Q: What does PBE0-D3(BJ)//ωB97X-D3(BJ) give for the gas-phase ion-pair formation e⁻ + HfF(NMe2)2 → HfF(NMe2)⁺ + NMe2⁻ + e⁻ (remark: not checked against measurements)?
A: The thermochemical threshold E_th(0 K) is 9.80 eV.